DFT results

Formula	Symmetry	System	Functional	Remark	Top optical phonon [cm-1]
Ti2Sn	I4/mmm	+1.2% shear strain between [001] and [100]	PET-OMAD-S (machine-learned potential)	without LO-TO splitting	267
trigonal NaGeAs	P3m1, #156	-	PBEsol+D3	without LO-TO splitting	273
tetragonal VIr	-	-	MACE-MPA-0 (machine-learned potential)	without LO-TO splitting	218
tetragonal BaNi₂Ti₂O₇	I4/mmm, #139	-	HSE06 hybrid DFT	not the ground state; without LO-TO splitting	679